First-principles data

formula; space group; case; functional; remark; result
a-HfO2/a-In2O3 stack; -; "In atom (bonded to 5 O at 2.07 to 2.18 Å; 2.6 Å from the defect's centre; 2.4 Å into the amorphous In2O3 from the interface) at an O vacancy (charge +2; at the interface) in a stack"; HSE06 ΔSCF; "atoms' shifts narrowly missed their lab check; one small model of the interface; includes a wider rearrangement of the stack"; In 3d core-level shift relative to the same atom in the defect-free structure 0.44 eV
amorphous oxide of In and Zn in the atomic ratio 1:2; -; "O atom (bonded to 3 In and 1 Zn; 4.00 Å from the defect) at an O vacancy holding two H (charge +2; as one H on metal and a hydroxyl; the missing O was bonded to 1 In and 3 Zn; nearest metals Zn at 1.9 Å, Zn at 2.0 Å, In at 2.2 Å, Zn at 2.2 Å and Zn at 2.8 Å)"; r²SCAN; "not checked against measurements; a learned potential made the glass; without the cell's charged background, about 0.2 eV higher per unit of positive charge; with the core hole its sign may differ"; "initial-state O 1s binding energy relative to the average for oxygen in the defect-free film -0.18 eV; initial-state oxygen 1s core-electron binding energy minus that of the same atom without the defect 0.06 eV"
α-Al2O3; R-3c; Y on Al's site next to Y on Al's site, charge +2, spin 1, about C1 symmetry, nucleus: O with 3 Al at 1.89 to 2.01 Å and 1 Y at 2.52 Å, 7.33 Å from the atom with the most spin; PBEsol on HSE06 geometries; -; "isotropic ¹⁷O HFCC -12.5 MHz; ¹⁷O dipolar hyperfine coupling T (A∥ = a_iso + 2T) -34.9 MHz; CQ(¹⁷O) -6.42 MHz; Voronoi spin population of the atom 0.445 electrons"
Ag at the fcc Ir Σ5 (310)[001] symmetric tilt GB; -; A = 0.94 nm² per solute; r²SCAN; only its sign was checked against measurements; "Rice-Wang change in work of separation per solute atom, solute left in its as-cleaved position (negative if embrittling) -0.57 eV; Δ(2γ_int), solute left at its as-cleaved site -0.10 J m-2"